Calculated properties

LuRh2 Laves phase by DFT (r2SCAN) -> bulk modulus 179 GPa
thorium(IV) selenide (Pnma) by r2SCAN+rVV10 -> bulk modulus 88 GPa
MgAu2Zn6 (C2/m) by DFT (r2SCAN) -> bulk modulus 87 GPa
Ca2LaGeN (P4/mmm) by DFT (r2SCAN) -> bulk modulus 70 GPa
Ca2Ni3Ga (P63/mmc) by DFT (r2SCAN) -> bulk modulus 90 GPa
Sr2Ag3Sn (Pmc21) by DFT (r2SCAN) -> bulk modulus 45 GPa
AgWAsO6 (P-31c) by DFT (r2SCAN) -> bulk modulus 88 GPa
calcium scandium silicate garnet by DFT (r2SCAN) -> bulk modulus 144 GPa